Computed values

HSE06 on r2SCAN geometries gives a Ga atom (bonded to 4 O; 3.16 Å from the defect) at an O vacancy holding two H (charge 0; as two H on metals; the missing O was bonded to 4 In; nearest metals In at 2.1 Å, In at 2.2 Å, In at 2.3 Å, In at 2.4 Å and Ga at 3.2 Å) in amorphous indium gallium zinc oxide with an atomic ratio of In:Ga:Zn = 4:1:1 (remark: such values missed their lab check; a learned potential made the glass) a ⁷¹Ga NMR quadrupolar coupling parameter C_Q of 7.4 MHz.

LAK on r2SCAN geometries gives a Ga atom (bonded to 5 O; 3.72 Å from the defect) at an O vacancy (charge +2; the missing O was bonded to 1 In, 1 Ga and 2 Zn; nearest metals Ga at 1.9 Å, Zn at 2.3 Å, Zn at 2.3 Å, In at 2.8 Å and Zn at 3.4 Å) in amorphous indium gallium zinc oxide with an atomic ratio of In:Ga:Zn = 1:3:2 (remark: such values missed their lab check; a learned potential made the glass) a ⁷¹Ga NMR quadrupolar coupling parameter C_Q of -12.8 MHz.

HSE06 on r2SCAN geometries predicts that a Ga atom (bonded to 4 O; 2.80 Å from the defect) at interstitial H (charge -1; as a hydroxyl; nearest metals Ga at 2.4 Å, Ga at 2.5 Å, Zn at 2.8 Å, Ga at 2.8 Å and Zn at 3.3 Å) in gallium zinc oxide (amorphous, 1 Ga per 2 Zn) (remark: such values missed their lab check; a learned potential made the glass; it may ionize in a larger cell; metals trap two of the electrons, and in HSE06 such forms are almost never as stable as charge +1; includes a lasting rearrangement of the glass) has a ⁷¹Ga NMR quadrupolar coupling parameter C_Q of -20.1 MHz.

LAK on r2SCAN geometries predicts that a Ga atom (bonded to 4 O; 3.03 Å from the defect) at an O vacancy holding two H (charge 0; as two H on metals; the missing O was bonded to 2 In, 1 Ga and 1 Zn; nearest metals In at 2.0 Å, Ga at 2.3 Å, Zn at 2.6 Å, In at 2.6 Å and Zn at 3.5 Å) in low-density amorphous structure of InGaZnO4 at 4.75 grams per cubic centimetre (remark: such values missed their lab check; a learned potential made the glass; includes a lasting rearrangement of the glass) has a ⁷¹Ga NMR quadrupolar coupling parameter C_Q of -19.4 MHz.

r²SCAN gives a Ga atom (bonded to 5 O; 3.99 Å from the defect) at an O vacancy (charge 0; the missing O was bonded to 3 In and 1 Ga; nearest metals In at 1.7 Å, In at 2.0 Å, In at 2.4 Å, Ga at 2.4 Å and Ga at 3.4 Å) in indium gallium oxide (amorphous, 1 In per 1 Ga) (remark: such values missed their lab check; a learned potential made the glass) a ⁷¹Ga NMR quadrupolar coupling parameter C_Q of -15.9 MHz and an EFG asymmetry parameter η of 0.43.

r²SCAN predicts that a Ga atom (bonded to 4 O; 3.80 Å from the defect) at an O vacancy (charge 0; the missing O was bonded to 3 Ga; nearest metals Ga at 1.5 Å, Ga at 1.6 Å, Ga at 2.6 Å, Ga at 3.5 Å and Zn at 3.5 Å) in amorphous indium gallium zinc oxide with an atomic ratio of In:Ga:Zn = 1:4:1 (remark: such values missed their lab check; a learned potential made the glass) has a ⁷¹Ga NMR quadrupolar coupling parameter C_Q of 11.0 MHz and an EFG asymmetry parameter η of 0.62.

r2SCAN with semicore states gives a Ga atom (bonded to 4 O at 1.80 to 1.90 Å) (the higher in coupling of 2 such) in indium gallium oxide (amorphous, 2 In per 1 Ga) (defect-free, quenched sample 4) (remark: such values missed their lab check; a learned potential made the glass) a ⁷¹Ga NMR quadrupolar coupling parameter C_Q of 24.7 MHz.

HSE06 on r2SCAN geometries predicts that a Ga atom (with a share of the trapped electrons; neighbours O at 1.89, 1.92 and 2.00 Å; nearest metal In at 2.75 Å; 1.61 Å from the defect) at an O vacancy with one H 2.3 Å away (charge -1; as H on metal; the missing O was bonded to 1 In, 2 Ga and 1 Zn; the metals nearest to the vacant site are Ga at 1.6 Å, In at 1.7 Å, Ga at 2.5 Å, Zn at 2.6 Å and In at 3.7 Å) in amorphous indium gallium zinc oxide with an atomic ratio of In:Ga:Zn = 1:2:1 (remark: such values missed their lab check; a learned potential made the glass; metals trap two of the electrons, and in HSE06 such forms are almost never as stable as charge +1) has a ⁷¹Ga NMR quadrupolar coupling parameter C_Q of -23.1 MHz and an EFG asymmetry parameter η of 0.86.